Simulation summary

Bi<sub>3</sub>Zr<sub>2</sub>Sc<sub>3</sub> [P6<sub>3</sub>/mcm]; r2SCAN meta-GGA; 11 component of the elastic stiffness tensor in Voigt notation: 139 GPa; 12 component of the elastic stiffness tensor in Voigt notation: 73.4 GPa; 13 component of the elastic stiffness tensor in Voigt notation: 39.2 GPa; 33 component of the elastic stiffness tensor in Voigt notation: 167 GPa; 44 component of the elastic stiffness tensor in Voigt notation: 35.9 GPa
tin selenide [Cmcm]; r²SCAN+rVV10 (remark: elastically unstable); 11 component of the elastic stiffness tensor in Voigt notation: 51.4 GPa; 12 component of the elastic stiffness tensor in Voigt notation: 7.8 GPa; 13 component of the elastic stiffness tensor in Voigt notation: 6.6 GPa; 22 component of the elastic stiffness tensor in Voigt notation: 20.9 GPa; 23 component of the elastic stiffness tensor in Voigt notation: 5.4 GPa; 33 component of the elastic stiffness tensor in Voigt notation: 75.2 GPa
Al<sub>2</sub>Fe<sub>3</sub>Si<sub>4</sub> [Cmcm]; r2SCAN meta-GGA; 11 component of the elastic stiffness tensor in Voigt notation: 403 GPa; 12 component of the elastic stiffness tensor in Voigt notation: 126 GPa; 13 component of the elastic stiffness tensor in Voigt notation: 98.6 GPa; 22 component of the elastic stiffness tensor in Voigt notation: 363 GPa; 23 component of the elastic stiffness tensor in Voigt notation: 68.5 GPa; 33 component of the elastic stiffness tensor in Voigt notation: 376 GPa
MgIn2TiO6 [R3]; r2SCAN meta-GGA; 11 component of the elastic stiffness tensor in Voigt notation: 305 GPa; 12 component of the elastic stiffness tensor in Voigt notation: 142 GPa; 13 component of the elastic stiffness tensor in Voigt notation: 94.7 GPa; 33 component of the elastic stiffness tensor in Voigt notation: 230 GPa; 44 component of the elastic stiffness tensor in Voigt notation: 70.3 GPa; 14 component of the elastic stiffness tensor in Voigt notation: 14.6 GPa
SnWNb<sub>6</sub> [Pm-3]; r2SCAN meta-GGA; 11 component of the elastic stiffness tensor in Voigt notation: 336 GPa; 12 component of the elastic stiffness tensor in Voigt notation: 116 GPa; 44 component of the elastic stiffness tensor in Voigt notation: 68.5 GPa
Cr<sub>2</sub>SrTl<sub>2</sub>O<sub>8</sub> [R-3m]; r2SCAN meta-GGA; 11 component of the elastic stiffness tensor in Voigt notation: 51.2 GPa; 12 component of the elastic stiffness tensor in Voigt notation: 44.0 GPa; 13 component of the elastic stiffness tensor in Voigt notation: 27.2 GPa; 33 component of the elastic stiffness tensor in Voigt notation: 61.0 GPa; 44 component of the elastic stiffness tensor in Voigt notation: 13.0 GPa; 14 component of the elastic stiffness tensor in Voigt notation: 3.1 GPa
NbSr<sub>3</sub>N<sub>3</sub> [P6<sub>3</sub>/m]; r2SCAN meta-GGA; 11 component of the elastic stiffness tensor in Voigt notation: 77.8 GPa; 12 component of the elastic stiffness tensor in Voigt notation: 64.3 GPa; 13 component of the elastic stiffness tensor in Voigt notation: 37.2 GPa; 33 component of the elastic stiffness tensor in Voigt notation: 120 GPa; 44 component of the elastic stiffness tensor in Voigt notation: 40.4 GPa
TaTi<sub>4</sub>C<sub>5</sub> [I4/m]; r2SCAN meta-GGA; 11 component of the elastic stiffness tensor in Voigt notation: 566 GPa; 12 component of the elastic stiffness tensor in Voigt notation: 137 GPa; 13 component of the elastic stiffness tensor in Voigt notation: 132 GPa; 33 component of the elastic stiffness tensor in Voigt notation: 579 GPa; 44 component of the elastic stiffness tensor in Voigt notation: 206 GPa; 66 component of the elastic stiffness tensor in Voigt notation: 210 GPa
BiY<sub>6</sub>Sb<sub>3</sub>Te<sub>2</sub> [C2/m]; r²SCAN+rVV10; 44 component of the elastic stiffness tensor in Voigt notation: 69.4 GPa; 55 component of the elastic stiffness tensor in Voigt notation: 33.2 GPa; 66 component of the elastic stiffness tensor in Voigt notation: 28.9 GPa; 15 component of the elastic stiffness tensor in Voigt notation: 18.6 GPa; 25 component of the elastic stiffness tensor in Voigt notation: -10.0 GPa; 35 component of the elastic stiffness tensor in Voigt notation: -8.0 GPa
CuSc<sub>2</sub>Si [P2<sub>1</sub>/m]; r2SCAN meta-GGA; 11 component of the elastic stiffness tensor in Voigt notation: 182 GPa; 12 component of the elastic stiffness tensor in Voigt notation: 56.9 GPa; 13 component of the elastic stiffness tensor in Voigt notation: 61.2 GPa; 22 component of the elastic stiffness tensor in Voigt notation: 187 GPa; 23 component of the elastic stiffness tensor in Voigt notation: 74.1 GPa; 33 component of the elastic stiffness tensor in Voigt notation: 129 GPa
RhRu<sub>6</sub>Ta<sub>5</sub> [Immm]; r2SCAN meta-GGA; 11 component of the elastic stiffness tensor in Voigt notation: 401 GPa; 12 component of the elastic stiffness tensor in Voigt notation: 226 GPa; 13 component of the elastic stiffness tensor in Voigt notation: 202 GPa; 22 component of the elastic stiffness tensor in Voigt notation: 375 GPa; 23 component of the elastic stiffness tensor in Voigt notation: 215 GPa; 33 component of the elastic stiffness tensor in Voigt notation: 401 GPa
Sc<sub>5</sub>P<sub>4</sub>S [I4/m]; r2SCAN meta-GGA; 11 component of the elastic stiffness tensor in Voigt notation: 220 GPa; 12 component of the elastic stiffness tensor in Voigt notation: 51.1 GPa; 13 component of the elastic stiffness tensor in Voigt notation: 38.6 GPa; 33 component of the elastic stiffness tensor in Voigt notation: 238 GPa; 44 component of the elastic stiffness tensor in Voigt notation: 61.2 GPa; 66 component of the elastic stiffness tensor in Voigt notation: 74.0 GPa
ordered Ba<sub>0.5</sub>Sr<sub>0.5</sub>SeO<sub>4</sub> [R-3]; r2SCAN meta-GGA; 11 component of the elastic stiffness tensor in Voigt notation: 75.4 GPa; 12 component of the elastic stiffness tensor in Voigt notation: 39.4 GPa; 13 component of the elastic stiffness tensor in Voigt notation: 34.6 GPa; 33 component of the elastic stiffness tensor in Voigt notation: 50.6 GPa; 44 component of the elastic stiffness tensor in Voigt notation: 32.6 GPa; 14 component of the elastic stiffness tensor in Voigt notation: 11.0 GPa
CaPdSn3 [I4mm]; r2SCAN meta-GGA; 11 component of the elastic stiffness tensor in Voigt notation: 73.4 GPa; 12 component of the elastic stiffness tensor in Voigt notation: 56.8 GPa; 13 component of the elastic stiffness tensor in Voigt notation: 62.4 GPa; 33 component of the elastic stiffness tensor in Voigt notation: 85.7 GPa; 44 component of the elastic stiffness tensor in Voigt notation: 15.8 GPa; 66 component of the elastic stiffness tensor in Voigt notation: 20.0 GPa
Fe<sub>7</sub>Ba<sub>2</sub>O<sub>18</sub> [P-1]; r²SCAN+U; 45 component of the elastic stiffness tensor in Voigt notation: -3.2 GPa; 46 component of the elastic stiffness tensor in Voigt notation: -3.1 GPa; 56 component of the elastic stiffness tensor in Voigt notation: 3.7 GPa
Zn<sub>8</sub>Mg<sub>3</sub>La<sub>3</sub> [Immm]; r2SCAN meta-GGA; 11 component of the elastic stiffness tensor in Voigt notation: 124 GPa; 12 component of the elastic stiffness tensor in Voigt notation: 50.8 GPa; 13 component of the elastic stiffness tensor in Voigt notation: 19.8 GPa; 22 component of the elastic stiffness tensor in Voigt notation: 84.6 GPa; 23 component of the elastic stiffness tensor in Voigt notation: 42.4 GPa; 33 component of the elastic stiffness tensor in Voigt notation: 109 GPa